First-principles data

When Cs<sub>2</sub>Ce<sub>2</sub>TeS<sub>3</sub> (space group P3m1, No. 156) is calculated with r2SCAN+rVV10, the electrons per atom (filled shells, Cs 5p) is 6.0, the band centre from the valence band top (filled shells, Cs 5p) is -9.62 eV, the electrons per atom (filled shells, Ce 5d) is 1.7, the electrons per atom (filled shells, Ce 4f) is 1.2, the band centre from the valence band top (filled shells, Ce 4f) is -0.33 eV and the electrons per atom (filled shells, Te 5s) is 1.7. When CaMgGa (space group Pmmn, No. 59) is calculated with r2SCAN meta-GGA, the electrons per atom (filled shells, Ga 4s) is 1.7, the band centre from the Fermi level (filled shells, Ga 4s) is -5.90 eV, the electrons per atom (filled shells, Ga 4p) is 3.5 and the band centre from the Fermi level (filled shells, Ga 4p) is -1.49 eV. When CsAtF<sub>2</sub> (space group R-3m, No. 166) is calculated with r2SCAN shifted to the HSE06 gap, the onset of direct absorption at 1 per μm is 5.13 eV, the calculated onset above band gap is 1.89 eV, the onset of direct absorption at 10 per μm is 5.91 eV, the direct absorption at 589 nm is 0.00 per μm and the efficiency of an ideal solar cell 0.5 μm thick by direct absorption is 0.2 %. When Rh<sub>5</sub>CuGa<sub>6</sub> (space group Immm, No. 71) is calculated with r2SCAN meta-GGA (remark: metallic, and in good metals electrons carry most of the heat), the bulk over shear modulus is 4.64, the longitudinal sound speed is 4.91 km/s, the transverse sound speed is 2.01 km/s, the mean sound speed is 2.27 km/s, the Debye temperature is 284 K and the minimum lattice thermal conductivity is 0.88 W/(m K). We ran HSE06 hybrid DFT on RbVTe<sub>2</sub> (space group C2/c, No. 15) and found that its calculated least direct gap is 0.76 eV. When KCrP<sub>2</sub>Se<sub>5</sub>S<sub>2</sub> (space group C2, No. 5) is calculated with r2SCAN+rVV10, the mean electron mass is 5.30 m_e. We ran HSE06 hybrid DFT on Au<sub>2</sub>GeTe<sub>3</sub> (space group Imm2, No. 44) and found that its calculated band gap with spin-orbit coupling is 0.00 eV. We ran r2SCAN + spin-orbit coupling on C<sub>3</sub>H<sub>10</sub>NO<sub>3</sub>P (space group P2<sub>1</sub>, No. 4) and found that its valence spin splitting is 0.00 meV and its conduction spin splitting is 0.00 meV. When CaPdSb (space group P-6m2) is calculated with r2SCAN meta-GGA, the resistivity times mean free path along worst axis is 20.3 ×10⁻¹⁶ Ω m². We ran r2SCAN meta-GGA on Sr<sub>3</sub>Pd<sub>4</sub>As<sub>4</sub> (space group Pmmm, No. 47) and found that its nearest neighbours (Pd–As) is 2.45 Å, its nearest neighbours (Sr–Pd) is 3.24 Å and its nearest neighbours (Sr–As) is 3.26 Å. We ran HSE06 hybrid DFT on KVOF<sub>3</sub> (space group Pnma, No. 62) and found that its sizes of the largest moments within atomic spheres (V) is 0.73 μB and its sizes of the largest moments within atomic spheres (O) is 0.11 μB. We ran r2SCAN+rVV10 on Ba<sub>5</sub>SrAs<sub>4</sub> (space group Immm, No. 71) and found that its electrons per atom (filled shells, Ba 5p) is 6.0, its band centre from the Fermi level (filled shells, Ba 5p) is -13.88 eV, its electrons per atom (filled shells, As 4s) is 1.8, its band centre from the Fermi level (filled shells, As 4s) is -9.41 eV, its electrons per atom (filled shells, As 4p) is 5.0 and its band centre from the Fermi level (filled shells, As 4p) is -1.46 eV. When Sc<sub>4</sub>FeIn (space group C2/c, No. 15) is calculated with r2SCAN meta-GGA, the plasma frequency is 1.94 eV, the rms Fermi velocity is 1.94 ×10⁵ m/s, the resistivity times mean free path is 28.0 ×10⁻¹⁶ Ω m², the lowest plasma frequency is 1.79 eV, the highest plasma frequency is 2.15 eV and the resistivity times mean free path along best axis is 22.6 ×10⁻¹⁶ Ω m². We ran r2SCAN meta-GGA on YGa<sub>5</sub>Al (space group P4/mmm, No. 123) (remark: metallic, and in good metals electrons carry most of the heat) and found that its bulk over shear modulus is 2.64, its longitudinal sound speed is 4.23 km/s, its transverse sound speed is 2.12 km/s, its mean sound speed is 2.38 km/s, its Debye temperature is 264 K and its minimum lattice thermal conductivity is 0.65 W/(m K). We ran r2SCAN meta-GGA on ZrTi<sub>4</sub>Fe<sub>5</sub> (space group P4/mmm, No. 123) and found that its mean Bader charge (Zr) is 1.18 e, its mean Bader charge (Ti) is 1.19 e and its mean Bader charge (Fe) is -1.19 e. We ran r2SCAN+U on CoSb2O6 (space group P42/mnm) and found that its mean Bader charge (Co) is 1.47 e, its mean Bader charge (Sb) is 3.10 e and its mean Bader charge (O) is -1.28 e.